{"compound": "omega-WB2", "system": "at 8 GPa", "method": "GGA-PBE", "density of states within about 0.4 eV of the Fermi level [states/eV per atom]": 0.265}
{"compound": "W2MoNbSe8", "space_group": "P3m1", "system": "at 4 GPa", "method": "GFN1-xTB (tight binding)", "density of states within about 0.4 eV of the Fermi level [states/eV per atom]": 0.294}
{"compound": "PbSi6C7", "space_group": "R3m", "system": "-0.5% biaxial strain in the (0001) plane", "method": "RPBE", "density of states within about 0.4 eV of the Fermi level [states/eV per atom]": 0.034}
{"compound": "RuCo2NiSi8", "space_group": "C2/m", "system": "+0.5% biaxial strain in the (010) plane", "method": "GGA-PBE", "remark": "doubtful: the average over energy may be far from the value at the Fermi level itself, and can even change the other way", "density of states within about 0.4 eV of the Fermi level [states/eV per atom]": 0.375}
{"compound": "MoVS2Se2", "space_group": "P3m1", "method": "r²SCAN", "density of states within about 0.4 eV of the Fermi level [states/eV per atom]": 0.210, "spin polarisation near the Fermi level [%]": -30.58, "largest spin moment on one atom [μB]": 0.981}
{"compound": "W2Al", "space_group": "P42/mnm", "system": "+1% biaxial strain in the (110) plane", "method": "GGA-PBE", "density of states within about 0.4 eV of the Fermi level [states/eV per atom]": 0.543, "energy relative to the unstrained cell [meV/atom]": 4.252, "mean in-plane stress, positive in tension [GPa]": 4.342}
{"compound": "Sr3Au2", "space_group": "R-3", "system": "+3.38% shear strain between [0001] and [11-20]", "method": "GGA-PBEsol", "density of states within about 0.4 eV of the Fermi level [states/eV per atom]": 0.633, "energy relative to the unstrained cell [meV/atom]": 1.671, "shear stress [GPa]": 0.504}
{"compound": "Ru8CuAl7", "space_group": "I4/mmm", "system": "+0.5% biaxial strain in the (001) plane", "method": "GGA-PBEsol", "density of states within about 0.4 eV of the Fermi level [states/eV per atom]": 0.836, "energy relative to the unstrained cell [meV/atom]": 0.666, "mean in-plane stress, positive in tension [GPa]": 1.624}